First-principles data

| formula | space group | case | functional | remark | result | expt. |
|---|---|---|---|---|---|---|
| Ba1 Cr1 Fe1 O8 P2 | #146 | - | r2SCAN | - | volumetric mass density 4.588 g/cm³; ⟨d<sub>NN</sub>⟩ 1.723 angstrom; lattice constant a 4.815 angstrom; cell parameter along the c axis 23.53 angstrom; average of the 6 shortest interatomic distances from the Cr site 2.047 angstrom | - |
| Pt2 Ta1 | #227 | - | HSE06 | - | near-Fermi-level density of states (DOS, window half-width ≈ 0.2 eV) 0.782 states/eV per atom | - |
| As1 Hf6 Mn1 P1 | #174 | spins alternating (10-11) planes | PBEsol | - | near-Fermi-level density of states (DOS, window half-width ≈ 0.4 eV) 0.818 states/eV per atom | - |
| GaB5N3Sb3 | Cm | - | r2SCAN | - | volumetric mass density 4.687 g/cm³; ⟨d<sub>NN</sub>⟩ 1.756 angstrom; lattice constant a 12.65 angstrom; cell length b 2.695 angstrom; cell parameter along the c axis 11.10 angstrom; angle between the a and c axes of the conventional cell 96.13 deg | - |
| H1 I2 Lu1 | #194 | - | rev-vdW-DF2 | - | volumetric mass density 7.082 g/cm³; ⟨d<sub>NN</sub>⟩ 2.659 angstrom; lattice constant a 3.896 angstrom; cell parameter along the c axis 15.33 angstrom; average of the 3 shortest interatomic distances from the Lu site 2.249 angstrom | - |
| O3 Sn1 Ti1 | #38 | on the lattice of GeTiO3 | MS2 | - | computed lowest direct bandgap 1.779 eV | - |
| 1T-PtSe<sub>2</sub> | #164 | +0.5% uniaxial strain along [11-20] | r2SCAN+D3(BJ) | - | lattice constant a 3.734 angstrom; cell parameter along the c axis 5.178 angstrom; volumetric mass density 9.347 g/cm³; ⟨d<sub>NN</sub>⟩ 2.513 angstrom; min. Se–1NN distance 2.513 angstrom; largest Se–ligand distance in the first coordination shell 2.517 angstrom | unstrained PtSe2 (CdI2 type, P-3m1): a = 3.732, c = 5.072 Å; unstrained PtSe2 (P-3m1): density 9.53 g/cm³ |
| Al1 B2 In1 N4 | #121 | - | HSE06 | - | V/N 8.9 Å³ per atom | - |
| RuWO5 | C2/c | - | r2SCAN | - | near-Fermi-level density of states (DOS, window half-width ≈ 0.4 eV) 0.448 states/eV per atom; degree of spin polarisation around E<sub>F</sub> -19.28 %; largest single-site spin moment (m<sub>max</sub>) 0.274 Bohr magnetons | - |
| B3 O15 P3 Pb1 Sr2 | #5 | +3% uniaxial strain along [100] | PBEsol | - | V/N 11.8 Å³ per atom | - |
| SrTiF6 | Fm-3m | - | HSE06+BSE | - | binding energy of the lowest zero-momentum exciton 3.974 eV; E<sub>opt</sub> (first bright exciton) 4.308 eV; refractive index n at 589 nm with electron-hole interaction 1.534 | - |
| Al2 Cd1 Ge1 O6 | #164 | on the lattice of ZnAl2GeO6 | MS2 | - | computed bandgap energy 0.00 eV | - |
| Co7 Mn1 | #139 | - | PBEsol+DMFT | - | max. long-lived d moment (PM state) 2.961 Bohr magnetons; largest equal-time local magnetic moment of any d shell 3.286 Bohr magnetons | - |
| Al5 As2 Ga1 P4 | #8 | +2% biaxial strain in the (001) plane | LDA | - | orientationally averaged effective hole mass (harmonic average) 0.335 m_0; strain energy per atom 7.644 meV per atom; half-trace of the in-plane stress tensor (compression negative) 2.888 GPa | - |
| Be1 Hg3 S4 | #38 | - | PBEsol | without LO-TO splitting | maximum zone-center phonon frequency (no LO-TO splitting) 487 1/cm | - |
| Au1 In2 | #225 | - | HSE06 | doubtful: the k-mesh, or the interpolation on it, may be too coarse | near-Fermi-level density of states (DOS, window half-width ≈ 0.2 eV) 0.305 states/eV per atom; avg. Fermi velocity v<sub>F</sub> 13.85 10⁵ m/s | - |